Computed values

Q: What does r2SCAN+rVV10 give for Sr6As2PI3 [C2/m]?
A: The calculated band gap is 1.76 eV.